Computed values

When Au2BiGe (R3m, #160) is calculated with r2SCAN, the ω_p is 6.95 eV, the RMS Fermi velocity is 9.62 ×10⁵ m/s, the figure of merit ρ_0λ is 10.2 ×10⁻¹⁶ Ω m², the plasma frequency along the direction where it is lowest is 6.86 eV, the largest principal plasma frequency is 7.14 eV and the ρ_0λ along the best axis is 9.55 ×10⁻¹⁶ Ω m².